Calculated properties

According to DFT-r2SCAN, an O atom (bonded to 1 In and 3 Zn; 2.83 Å from the defect) at an O vacancy holding two H (charge +2; as one H on metal and a hydroxyl; the missing O was bonded to 3 In; nearest metals In at 2.0 Å, In at 2.1 Å, In at 2.3 Å, Zn at 3.1 Å and In at 3.2 Å) in InGaZnO₄ in the amorphous state (remark: such values missed their lab check; a learned potential made the glass) has an oxygen-17 quadrupolar coupling C_Q of -1.25 MHz and an electric field gradient asymmetry parameter of 0.53.